Compound & System & Method & ⟨d⟩ of the stretching bonds [Å] \\
\hline
OH-terminated α-cristobalite SiO$_{2}$(101) with 4.9 single Si-OH groups per nm² & band of the O-H stretch of OH bonded to Si (one mode per cell) at the reacting site before the step O-SiMe3* + AlMe3 → O-AlMe2* + SiMe4 (earlier: SiMe3(NMe2) binds at O-H and loses NMe2 as HNMe2), simulation cell of 1.6 nm² & rev-vdW-DF2 & 0.974 \\